Calculated properties

crystal & symmetry & system & functional & result \\
\hline
bismuthinite (Bi₂S₃) & - & +1.5% biaxial strain in the (100) plane, other dimensions held & MACE-MPA-0+D3(BJ) (machine-learned potential) & lowest optical phonon at the zone centre (negative if imaginary) 10.34 cm⁻¹ \\
Sr₂Bi₂O₇ & No. 74 & -0.5% biaxial strain in the (010) plane & HSE06 & lowest optical phonon at the zone centre (negative if imaginary) 56.22 cm⁻¹ \\
HfAg₂Au & No. 139 & on the lattice of TiAg2Au & PBEsol & lowest optical phonon at the zone centre (negative if imaginary) 120.6 cm⁻¹ \\
AgCuF₆ & No. 148 & - & SevenNet-0 (machine-learned potential) & lowest optical phonon at the zone centre (negative if imaginary) 51.32 cm⁻¹ \\
ScCo2Pb & Fm-3m & - & SevenNet-l3i5 (machine-learned potential) & lowest optical phonon at the zone centre (negative if imaginary) 97.50 cm⁻¹ \\
ScTiRuFe & No. 216 & on the lattice of ScZrRuFe & MACE-MPA-0 (machine-learned potential) & lowest optical phonon at the zone centre (negative if imaginary) 139.6 cm⁻¹ \\
Pt2AuIn & P4/mmm & - & HISS & lowest optical phonon at the zone centre (negative if imaginary) 94.35 cm⁻¹ \\
LuAu₄ & No. 139 & - & r2SCAN & lowest optical phonon at the zone centre (negative if imaginary) -32.95 cm⁻¹ \\
Heusler MnPd₂In & - & +1.5% biaxial strain in the (001) plane & HSE06 & lowest optical phonon at the zone centre (negative if imaginary) 101.3 cm⁻¹ \\
Cd₄SeTe₃ & No. 65 & - & r2SCAN & lowest optical phonon at the zone centre (negative if imaginary) -51.72 cm⁻¹ \\
MnFeGa₂ & No. 225 & - & HSE06 & lowest optical phonon at the zone centre (negative if imaginary) 139.8 cm⁻¹ \\
ZrV₂S₄Se₂ & No. 164 & -2.25% biaxial strain in the (0001) plane & rVV10 & lowest optical phonon at the zone centre (negative if imaginary) 26.82 cm⁻¹ \\
Sr3P2 & P-3m1 & - & PBEsol & lowest optical phonon at the zone centre (negative if imaginary) 106.5 cm⁻¹; mean lattice thermal conductivity at 300 K 2.142 W/(m K); lattice thermal conductivity across the c axis at 300 K 2.158 W/(m K); lattice thermal conductivity along the c axis at 300 K 2.111 W/(m K); mean lattice thermal conductivity at 300 K with a single isotope of each element 2.145 W/(m K) \\
Li₂TlAsBr₆ & No. 148 & - & r2SCAN & lowest optical phonon at the zone centre (negative if imaginary) 30.62 cm⁻¹ \\
Bi₂O₂Se & No. 139 & +3% biaxial strain in the (100) plane & r2SCAN & lowest optical phonon at the zone centre (negative if imaginary) -57.71 cm⁻¹ \\
TaRuIrAl & No. 47 & - & PBEsol & lowest optical phonon at the zone centre (negative if imaginary) 87.84 cm⁻¹ \\